* monoclinic LiNbO₂F₂ (space group P2₁/c): r2SCAN electrons per atom (filled shells, Nb 4d) 2.4, band centre from the valence band top (filled shells, Nb 4d) -3.35 eV, electrons per atom (filled shells, O 2p) 4.8, band centre from the valence band top (filled shells, O 2p) -1.70 eV, electrons per atom (filled shells, F 2p) 5.6, band centre from the valence band top (filled shells, F 2p) -2.80 eV
* tetragonal La₂Ir₃ZnAl₄ (space group P4̄m2): r2SCAN mean Bader charge (La) 1.57 e, mean Bader charge (Ir) -3.08 e, mean Bader charge (Zn) -0.65 e, mean Bader charge (Al) 1.68 e
* BaCuIrO6 (space group C2): r2SCAN electrons per atom (filled shells, O 2p) 4.9, band centre from the valence band top (filled shells, O 2p) -3.14 eV
* cubic V₆CrCo (space group Pm3̄): r2SCAN magnetic moment 0.00 μB per atom